DFT results

r²SCAN predicts that the (100) surface of AgSbSe3 [C2/m] (20.4 Å film) has a work function Φ of 5.4 eV.
SevenNet-0 (machine-learned potential) predicts that the tetragonal U₂Pt₂In(1 0 0) surface [P4₂/mnm] (film thickness 14.8 Å) has a surface energy per unit area of 1.2 J/m2.